First-principles data

Formula & Symmetry & Case & Method & Remark & Result \\
\hline
In4GaP2Sb3 & R3m & +0.8% biaxial strain parallel to (0001) & HSE06 hybrid DFT & - & atomic volume 30.3 A^3/atom \\
CuAuZnGeSe4 & I-4 & - & r2SCAN meta-GGA & - & formation energy per atom -0.33 eV/atom \\
Y4Lu2WO12 & P-1 & - & PET-OMAD-S (machine-learned potential) & - & incompressibility 138 GPa \\
α-O & C2/m & under 1.5 GPa & r2SCAN+D3(BJ) & - & largest single-site spin moment (m_max) 0.832 μ_B \\
HfZr2MoN4 & P3m1 & - & GGA-PBEsol & - & atomic volume 11.2 A^3/atom \\
Zr4NiGa & I422 & - & PBEsol+DMFT & - & largest long-lived d-shell local moment in the paramagnetic state 0.055 μ_B; largest instantaneous d-shell magnetic moment 1.042 μ_B; quasiparticle mass enhancement 1.034 \\
Sn2AsSe & R-3m & - & HSE06 hybrid DFT & - & formation energy per atom -0.16 eV/atom \\
Cu2GaGe3 & P-4m2 & - & MACE-MPA-0 (machine-learned potential) & without LO-TO splitting & top zone-centre optical mode 159 cm⁻¹ \\
ScInAlN3 & P3m1 & - & r2SCAN meta-GGA & - & electron effective mass 0.57 m_0 \\
MgCuF4 & P21/c & - & WC & doubtful: it includes the strain energy of another functional's geometry & formation energy per atom -2.47 eV/atom \\
MgZn3S2Se2 & R3m & +0.5% uniaxial strain along [0001] & BEEF-vdW & - & atomic volume 23.0 A^3/atom \\
Sr2HfS4 & I4/mmm & - & PBEsol+SOC & - & hole effective mass (harmonic mean over directions) 0.767 m_0 \\
Pb4MgS5 & R-3m & - & GGA-PBEsol & without LO-TO splitting & top zone-centre optical mode 276 cm⁻¹ \\
MgBe2ZnS4 & P-42m & - & HSE06 hybrid DFT & - & calculated bandgap 4.25 eV \\
MoPt2-type VPt2 & Immm & -2.25% biaxial strain parallel to (010), zero out-of-plane strain & GGA-PBEsol & - & min. optical phonon freq. at Γ (imag. as negative) 119.5 cm⁻¹ \\
SrO2 & Immm & under uniaxial strain of -2% in the [100] direction & DFT-LDA & - & ΔE vs. the undeformed cell 1.630 meV per atom; uniaxial stress σ (positive in tension) -1.776 GPa \\
Ti3S5O & P31m & - & r2SCAN+D3(BJ) & - & atomic volume 18.5 A^3/atom \\
Sr2SnS3 & C2/c & - & rev-vdW-DF2 & - & electron effective mass 0.61 m_0 \\
Mg4ZnS5 & R3m & - & TM & - & calculated direct gap Eg,dir 2.856 eV \\
BaRh3B2 & P6/mmm & - & r2SCAN meta-GGA & without LO-TO splitting & top zone-centre optical mode 545 cm⁻¹ \\
In3Se2 & C2/m & - & N12 & - & atomic volume 26.8 A^3/atom \\
TiHf2NbC4 & Pmm2 & - & GGA-PBEsol & - & Debye temperature from elastic constants 651.2 K \\
TiZnNi6 & Cmmm & - & r2SCAN+rVV10 & - & atomic volume 11.1 A^3/atom \\
Cd3SnSe4 & I-42m & under uniaxial strain of -1% in the [100] direction & r2SCAN+D3(BJ) & - & ΔE vs. the undeformed cell 0.139 meV per atom; uniaxial stress σ (positive in tension) -0.141 GPa \\